DFT results

DFT-PBEsol predicts that Mg₂CuInS₄ (I4̄2m) (remark: without LO-TO splitting) has a top zone-centre optical mode of 352 cm-1.
DFT-r2SCAN gives CsNa₂Bi (Pmmn) (uniaxially strained by -1.5% along [010]) (remark: without LO-TO splitting) a top zone-centre optical mode of 184 cm-1.
DFT-PBEsol predicts that NaZnAs (P63mc) (remark: without LO-TO splitting) has a top zone-centre optical mode of 220 cm-1.
DFT-PBEsol gives SnGe₃Si₆ (Imm2) (remark: without LO-TO splitting) a top zone-centre optical mode of 472 cm-1.
SevenNet-l3i5 (machine-learned potential) predicts that Cd₄Zn₃S₆Se (R3m) (-0.5% biaxial strain parallel to (0001)) (remark: without LO-TO splitting) has a top zone-centre optical mode of 310 cm-1.
PET-OMAD-S (machine-learned potential) gives IrRh (R3̄m) (remark: without LO-TO splitting) a top zone-centre optical mode of 224 cm-1.
DFT-r2SCAN predicts that SnPbGe₄ (Imm2) (remark: without LO-TO splitting) has a top zone-centre optical mode of 271 cm-1.
DFT-PBEsol gives MgLaZn (P6̄2m) (remark: without LO-TO splitting) a top zone-centre optical mode of 259 cm-1.
r²SCAN+D3(BJ) predicts that Y₃Si₂ (R3̄m) (remark: without LO-TO splitting) has a top zone-centre optical mode of 273 cm-1.
DFT-HSE06 predicts that InCrO₂ (R3̄m) (+1% biaxial strain parallel to (112̄0)) (remark: without LO-TO splitting) has a top zone-centre optical mode of 617 cm-1.
rev-vdW-DF2 predicts that HfSe₂ (R3̄m) (remark: without LO-TO splitting) has a top zone-centre optical mode of 211 cm-1.
DFT (LDA) gives ScAlO3 (R-3c) (remark: without LO-TO splitting) a top zone-centre optical mode of 777 cm-1.
DFT-PBEsol gives MgCN₂ (R3̄m) (+0.75% shear, axes [112̄0] and [11̄00]) (remark: without LO-TO splitting) a top zone-centre optical mode of 2118 cm-1.
DFT-HSE06 gives L12 VPd₃ (uniaxially strained by +0.75% along [111]) (remark: not the ground state; doubtful; without LO-TO splitting) a top zone-centre optical mode of 207 cm-1.
rVV10 gives CdSnSe₂ (P4/mmm) (remark: without LO-TO splitting) a top zone-centre optical mode of 117 cm-1.
SevenNet-l3i5 (machine-learned potential) gives LaNiGa₃ (I4̄m2) (remark: without LO-TO splitting) a top zone-centre optical mode of 216 cm-1.